DFT (LDA) gives ZnCdMgSeS2 [C2, monoclinic] a calculated energy gap of 1.7 eV.